Simulation summary

| Formula | Symmetry | System | Theory | Remark | Result | measured |
|---|---|---|---|---|---|---|
| SbVAs2Cl2 | P-6m2 | - | PBE+D3(BJ) | - | net magnetization 0.13 Bohr magnetons per atom | - |
| CsCl-type PtMn | - | - | DFT (PBE) | not the ground state | largest on-site spin moment 3.781 μB | PtMn (tetragonal, P4/mmm): ordered moment = 4.3 μB (for Mn, 290 K) |
| RbLiF2 | C2/c | +2% uniaxial strain along [100], other dimensions held | DFT (PBEsol) | doubtful | orientationally averaged effective hole mass (harmonic average) 5.667 m_0 | - |
| ZrSnSe2Te2 | - | sheet | DFT (LDA) | doubtful | electronic DOS in a window of about ±0.2 eV centered on the Fermi energy 0.253 states/eV per atom | - |